First-principles data

Task: estimate the r2SCAN result for IrPt4Ni5 [P4/mmm].
Answer: heat of formation -0.09 eV/atom

Task: estimate the HSE06 result for a (100)-oriented famatinite-type In0.25Ga0.75N surface (9.3 Å film).
Answer: average nearest-neighbor distance ⟨dNN⟩ 1.882 angstrom, film thickness measured between the outermost atomic centers 8.523 angstrom and closest atom–atom distance 1.211 angstrom

Q: What does PBEsol give for a (100)-oriented SrAu2P surface [I-4m2] (4.3 Å film)?
A: The N(E) within ~0.2 eV of EF is 0.507 states/eV per atom.

Q: What does r2SCAN give for a Cd(Mg) center in MgY4Ga3 [P4/mmm] (1 in 4)?
A: The unit cell dimension a is 5.101 angstrom, the lattice parameter c is 7.229 angstrom, the ⟨d⟩ from the doped site to its 8 NNs is 3.131 angstrom and the relative change in volume per atom is -0.103 %.

Task: estimate the r2SCAN+D3(BJ) result for a neutral Ga vacancy (site 1 of 3) in In5Ga3Se8 [Pm] (32-atom cell).
Answer: max. atomic spin moment ms 0.106 Bohr magnetons

Q: What does HSE06 give for a thin (11-20)-oriented layer of ordered Ga0.25Al0.75P0.75As0.25 (about 10 Å thick (on the ordered crystal's own axes))?
A: The E_vac − E_VBM is 6.06 eV.

Q: What does PBEsol give for Si4PN3 [C2/m]?
A: The heat of formation is -0.49 eV/atom.

Q: What does r2SCAN give for a neutral Cu vacancy (site 2 of 3) in Cu4Te2S [P21/m] (28-atom cell, from the pure elements)?
A: The formation enthalpy is 0.49 eV.

Q: What does r2SCAN+rVV10 give for CoAg2Cu [Pmm2] (remark: doubtful: the cells may be in different spin or electronic states, so their differences needn't come from the stated change)?
A: The N(E) within ~0.4 eV of EF is 0.463 states/eV per atom and the spin polarization near EF is -37.59 %.

Task: estimate the r2SCAN result for vanadium on the scandium site (site 3 of 3) in B-type scandium(III) oxide [C2/m] (1 in 12).
Answer: cell spin magnetic moment 2 Bohr magnetons

Q: What does HSE06 give for PrCoGe [P4/nmm]?
A: The magnetization M is 0.82 μB per atom.

Task: estimate the r2SCAN result for a (110)-oriented HfZr2Cu surface [P4/mmm] (6.7 Å film).
Answer: average nearest-neighbor distance ⟨dNN⟩ 2.824 angstrom, film thickness measured between the outermost atomic centers 4.429 angstrom and closest atom–atom distance 2.713 angstrom